DFT results

α-cristobalite SiO₂(101) with 4.9 Q3 silanols (single Si-OH) per nm², reaction O-HfCl3* + OH → O-HfCl2(OH)* + Cl (ligand's substitution by a radical; following O-H* + HfCl4 → O-HfCl3* + HCl; the grafted Hf is bonded to one O and one OH of the surface), surface cell area 1.63 nm² by transition-state theory on rev-vdW-DF2//r2SCAN+rVV10 (remark: not checked against measurements; a lower path may exist; an electron probably moves on adsorption; the products lie above the transition state; the saddle may be that of another motion; the surface has already gained unpaired spins) → log10 k (s⁻¹) for barrier crossing from the adsorbed state, 100 °C 3.2, log10 k (s⁻¹) for barrier crossing from the adsorbed state, 200 °C 5.0, log10 k (s⁻¹) for barrier crossing from the adsorbed state, 300 °C 6.2, log10 k (s⁻¹) for barrier crossing from the adsorbed state, 400 °C 7.0
gas-phase DEA channel Bi(NH₂) + e⁻ → Bi⁻ + NH₂ by CCSD(T)//ωB97X-D3(BJ) (remark: not checked against measurements) → 0 K thermochemical limit for the reaction 0.89 eV
amorphous InGaZnO4, Ga atom (bonded to 4 O at 1.83 to 1.93 Å), defect-free, quenched sample 6 by HSE06 on r2SCAN geometries (remark: such values missed their lab check; a learned potential made the glass) → NQCC C_Q for Ga-71 18.3 MHz
gaseous HfMeCl3⁻, doublet, anion of: trichloro(methyl)hafnium by ωB97X-D3(BJ) → E_ZPE 1.007 eV, lowest normal-mode frequency (harmonic) 64 1/cm, maximum harmonic vibrational wavenumber 3113 1/cm